First-principles data

crystal	system	method	remark	+1/0 trap level above the valence band edge of amorphous In₂O₃ [eV]
In_Hf near the a-HfO₂/a-In₂O₃ interface	interface 1, depth 5.4 Å into a-HfO₂, 7 oxygen neighbors	TASK	one site in one model; a metastable level in HSE06; includes a wider rearrangement of the stack; involves a charge at which the stack's own anions bond to each other; the same calculation in HSE06 missed its lab check	0.76